Calculated properties

hexagonal lutetium gold germanide LuAuGe [P6$_{3}$mc], [0001] axis strained by +1%, remaining dimensions unchanged by MACE-MPA-0 (machine-learned potential) -> energy relative to the unstrained cell 0.635 meV/atom, uniaxial stress, positive in tension 1.016 GPa
rhombohedral potassium niobium sulfide KNbS$_{3}$ [R3m], uniaxial strain ∥ [0001]: -0.75% by PBE -> energy relative to the unstrained cell 0.309 meV/atom, uniaxial stress, positive in tension -0.400 GPa